| compound | functional | ΔE_f [eV per atom] |
|---|---|---|
| Heusler TaCo2Al | BLYP | -0.5 |